Calculated properties

- CsErZnTe₃ [Cmcm, orthorhombic]: DFT (r2SCAN) shear modulus G 13 GPa, tensile modulus 33 GPa
- LaBiSe3 [Cmcm]: r2SCAN+rVV10 shear modulus G 27 GPa, tensile modulus 71 GPa
- La₃AgO [Cmcm, orthorhombic]: r2SCAN+rVV10 shear modulus G 19 GPa, tensile modulus 53 GPa
- CaHfPt₂ [Fm3̄m, cubic]: DFT (r2SCAN) shear modulus G 35 GPa, tensile modulus 96 GPa
- BeSiBiP [Cc, monoclinic]: DFT (r2SCAN) shear modulus G 52 GPa, tensile modulus 125 GPa
- LuBiSe2 [R-3m]: r2SCAN+rVV10 shear modulus G 17 GPa, tensile modulus 46 GPa
- Na₅Cu₃(HAsO₄)(AsO₄)₃ [P1, triclinic]: r2SCAN+U shear modulus G 31 GPa, tensile modulus 81 GPa
- TlHfTe₂ [P3̄m1, trigonal]: r2SCAN+rVV10 shear modulus G 22 GPa, tensile modulus 57 GPa
- Cr₂Te₃ [P3̄1c, trigonal]: DFT (r2SCAN) shear modulus G 29 GPa, tensile modulus 71 GPa
- Co3N [P6322]: DFT (r2SCAN) shear modulus G 96 GPa, tensile modulus 248 GPa
- Zr2N2Se [P63/mmc]: DFT (r2SCAN) shear modulus G 76 GPa, tensile modulus 197 GPa
- Zr3GeO8 [P-43m]: DFT (r2SCAN) shear modulus G 99 GPa, tensile modulus 262 GPa
- Hf₂PdSb₃ [P4̄m2, tetragonal]: DFT (r2SCAN) shear modulus G 39 GPa, tensile modulus 105 GPa
- Ta₂PdAl₃ [P6₃/mmc, hexagonal]: DFT (r2SCAN) shear modulus G 116 GPa, tensile modulus 287 GPa
- Rb2NaCrF6 [Fm-3m]: r2SCAN+U shear modulus G 29 GPa, tensile modulus 73 GPa
- Y3MnNi8 [R3m]: DFT (r2SCAN) shear modulus G 53 GPa, tensile modulus 140 GPa
- Ga₃AlN₄ [Pm, monoclinic]: r2SCAN+rVV10 shear modulus G 118 GPa, tensile modulus 296 GPa
- ScTi₃N₄ [Cmmm, orthorhombic]: DFT (r2SCAN) shear modulus G 194 GPa, tensile modulus 472 GPa
- Cu₂MgGeSe₄ [I4̄, tetragonal]: DFT (r2SCAN) shear modulus G 25 GPa, tensile modulus 67 GPa
- Cu₈As [I4/mmm, tetragonal]: r2SCAN+rVV10 shear modulus G 48 GPa, tensile modulus 131 GPa
- Sc3AgS [Cmcm]: DFT (r2SCAN) shear modulus G 39 GPa, tensile modulus 102 GPa
- Zr₂PS [R3m, rhombohedral]: DFT (r2SCAN) shear modulus G 67 GPa, tensile modulus 172 GPa
- Li₅BiS₄ [P2/m, monoclinic]: r2SCAN+D4 shear modulus G 28 GPa, tensile modulus 69 GPa
- Mn3FeS6 [R-3]: DFT (r2SCAN) shear modulus G 37 GPa, tensile modulus 90 GPa
- NbSbO₅ [Cc, monoclinic]: DFT (r2SCAN) shear modulus G 26 GPa, tensile modulus 64 GPa
- Li₅Sn₂ [R3̄m, rhombohedral]: r2SCAN+rVV10 shear modulus G 27 GPa, tensile modulus 63 GPa
- Y₃Rh₆Ga₅ [Pmmn, orthorhombic]: DFT (r2SCAN) shear modulus G 52 GPa, tensile modulus 137 GPa
- Sc₄MgIn₃ [Pmma, orthorhombic]: r2SCAN+rVV10 shear modulus G 41 GPa, tensile modulus 102 GPa
- Hf₄RhHg [P4/mmm, tetragonal]: DFT-PBEsol shear modulus G 55 GPa, tensile modulus 145 GPa
- Fe₂MoAl [Fm3̄m, cubic]: DFT (r2SCAN) shear modulus G 93 GPa, tensile modulus 234 GPa
- Sc7In3 [Cmmm]: r2SCAN+rVV10 shear modulus G 39 GPa, tensile modulus 99 GPa
- RbMn6O12 [P-1]: DFT (r2SCAN) shear modulus G 57 GPa, tensile modulus 152 GPa